Formula & Symmetry & System & Functional & Remark & Result & measured \\
\hline
CaYPt2 & P4/mmm, No. 123 & (110) surface, 12.2-Å-thick slab & r²SCAN+SOC & - & surface energy 1.04 J/m² & - \\
Cs2ZrBr5I & I4mm, No. 107 & substitutional potassium impurity at the cesium site (KCs), 1 in every 8 substituted & DFT (PBEsol) & - & computed widest gap near the Fermi level 2.190 eV; computed gap between filled and empty levels 2.190 eV & - \\
CdHg2Zn2S5 & R3m, No. 160 & (11-20) surface, 8.0-Å-thick slab & hybrid DFT (HSE06) & - & mean distance to the nearest neighbour 2.384 Å; distance between the film's outermost nuclei 6.821 Å; shortest distance between two atoms 2.251 Å & - \\
NbWMoSe6 & Cm, No. 8 & substitutional nitrogen impurity at the selenium site (NSe) (site 3 of 6), 1 in every 18 substituted & rev-vdW-DF2 & doubtful: it includes the strain energy of another functional's geometry & substitution energy 0.83 eV & - \\
Zr2WGe2 & P4/mbm, No. 127 & - & BLYP & doubtful: it includes the strain energy of another functional's geometry & energy of formation -0.40 eV per atom & - \\
Ba3SrTa2O9 & P-3m1, No. 164 & substitutional germanium impurity at the tantalum site (GeTa), 1 in every 4 substituted & DFT (LDA) & - & net spin moment of the cell 0.989 μB; largest spin moment on one atom 0.242 μB & - \\
Zr4InSiC2 & P-6m2, No. 187 & neutral zirconium monovacancy (VZr) (site 2 of 2), 32-atom supercell, referenced to the pure elements & DFT (r2SCAN) & - & defect formation energy 5.07 eV & - \\
Sc4IrCu2Al & R-3m, No. 166 & - & HISS & - & computed band gap 0.00 eV & - \\
arsenopyrite-type CoSb2 & - & - & PET-OMat-S (machine-learned potential) & - & energy of formation -0.16 eV per atom & formation enthalpy -54 kJ/mol (298 K) \\
CrMn2AuN & P2 & As substituting for Au, 1 in 6 & DFT (r2SCAN) & doubtful & substitution energy 0.56 eV & - \\
Mg3S2Se & Immm & (010) surface, 5.3 Å film & DFT (PBEsol) & - & ionization potential 5.29 eV & - \\
Rb2NaRhBr6 & P-3m1 & neutral Br vacancy, 30-atom cell & DFT (r2SCAN) & - & net spin moment of the cell 1 μB; largest spin moment on one atom 0.740 μB & - \\